First-principles data

Calculations on interstitial As in Zn2SnO4 (P4122) with r²SCAN (remark: the guest may have taken a host atom's site) yield an As–O nearest-neighbour bond length for charge +5 of 1.83 Å. Calculations on substitutional arsenic on the oxygen site (As$_\text{O}$) in corundum (Al$_{2}$O$_{3}$) with HSE yield an As–O nearest-neighbour bond length for charge +4 of 1.75 Å and an arsenic displacement from the lattice site in the +4 charge state of 1.17 Å.